Computed values

According to HSE06, ordered Nb0.25Ta0.75 in Immm, orthorhombic (at 8 GPa) has a min. optical phonon freq. at Γ (imag. as negative) of 103.5 cm⁻¹.
At the r2SCAN+D3(BJ) level, ordered Zr0.5Ti0.5PtSi in P-4m2, tetragonal shows a min. optical phonon freq. at Γ (imag. as negative) of 107.1 cm⁻¹, an average high-frequency dielectric constant of 15.64 and a zero-frequency electronic refractive index (directional average) of 3.955.
At the r2SCAN level, Mo2NiRu3 in P3m1, trigonal shows a min. optical phonon freq. at Γ (imag. as negative) of 62.95 cm⁻¹.
According to SevenNet-0 (machine-learned potential), BiO6PbPt in P312, trigonal (+1.2% biaxial strain in the (0001) plane) has a min. optical phonon freq. at Γ (imag. as negative) of 59.76 cm⁻¹.
According to r2SCAN, Ta10VZr in C2/m, monoclinic has a min. optical phonon freq. at Γ (imag. as negative) of 56.44 cm⁻¹.
At the PET-OMat-S (machine-learned potential) level, CoGe4Pd in R-3m, rhombohedral (-3% biaxial strain in the (0001) plane, other dimensions held) (remark: doubtful: it relaxed to a cell whose proportions differ from the given one's by over 8%) shows a min. optical phonon freq. at Γ (imag. as negative) of 80.09 cm⁻¹.
According to PET-OMAD-S (machine-learned potential), AlCu2Ru in Pmmm, orthorhombic has a min. optical phonon freq. at Γ (imag. as negative) of 128.6 cm⁻¹.
According to r2SCAN, O8P2SrTi in C2/m, monoclinic has a min. optical phonon freq. at Γ (imag. as negative) of 30.67 cm⁻¹, an average high-frequency dielectric constant of 3.342 and a zero-frequency electronic refractive index (directional average) of 1.828.
At the HSE06 level, BaSnF6 in Fm-3m (-0.8% biaxial strain in the (001) plane) shows a min. optical phonon freq. at Γ (imag. as negative) of -33.94 cm⁻¹.
At the MACE-MPA-0 (machine-learned potential) level, IrTi in Cmmm, orthorhombic shows a min. optical phonon freq. at Γ (imag. as negative) of 81.62 cm⁻¹.
At the r2SCAN level, GeSY2 in R-3m, rhombohedral shows a min. optical phonon freq. at Γ (imag. as negative) of 129.7 cm⁻¹.
According to rVV10, Se8Sn3Ti in P2/m, monoclinic (+2.4% uniaxial strain along [100]) has a min. optical phonon freq. at Γ (imag. as negative) of -70.66 cm⁻¹.
According to PBEsol, B7N4As3 in I-4m2 has a min. optical phonon freq. at Γ (imag. as negative) of 121.1 cm⁻¹.
At the SevenNet-0 (machine-learned potential) level, Na2PdO3 in C2/m shows a min. optical phonon freq. at Γ (imag. as negative) of 124.0 cm⁻¹.
At the MACE-MPA-0 (machine-learned potential) level, ordered Cd0.2Zn0.8S0.2Te0.8 in I-4, tetragonal shows a min. optical phonon freq. at Γ (imag. as negative) of 54.61 cm⁻¹.
According to rVV10, S2Sb2Te in R3m, rhombohedral has a min. optical phonon freq. at Γ (imag. as negative) of 35.20 cm⁻¹.
At the MACE-MPA-0 (machine-learned potential) level, INa2O6Sc in R-3, rhombohedral shows a min. optical phonon freq. at Γ (imag. as negative) of 56.30 cm⁻¹.
At the r2SCAN level, MgZr2Rh in P4mm (+1.5% uniaxial strain along [110]) shows a min. optical phonon freq. at Γ (imag. as negative) of 122.4 cm⁻¹.
According to PBEsol, Li2CdSnBr6 in R3 (+0.75% biaxial strain in the (10-10) plane) has a min. optical phonon freq. at Γ (imag. as negative) of 50.98 cm⁻¹.
At the PBEsol level, Cs2H4Mg in I4/mmm, tetragonal (-1.6% uniaxial strain along [100]) shows a min. optical phonon freq. at Γ (imag. as negative) of 62.65 cm⁻¹.
According to EAM (force field), Al4FeNi3 in P4/mmm, tetragonal (+2.4% biaxial strain in the (100) plane, other dimensions held) has a min. optical phonon freq. at Γ (imag. as negative) of 68.82 cm⁻¹.
According to PBEsol, HgIn4As4S in R3m (on the lattice of HgIn4P4S) has a min. optical phonon freq. at Γ (imag. as negative) of 16.28 cm⁻¹.
At the PET-MAD-S 1.6+D3(BJ) (machine-learned potential) level, Cl2Cs2F4Pt in I4/mmm, tetragonal shows a min. optical phonon freq. at Γ (imag. as negative) of 50.76 cm⁻¹.
At the PBEsol level, SrCu2Al in P63/mmc shows a min. optical phonon freq. at Γ (imag. as negative) of 45.98 cm⁻¹, a phonon-limited basal-plane resistivity at room temperature of 7.566 micro-ohm cm, a phonon-limited electrical resistivity ρc at room temperature of 37.69 micro-ohm cm, a λ of 0.299 and an electron mean free path λ (300 K) of 11.99 nm.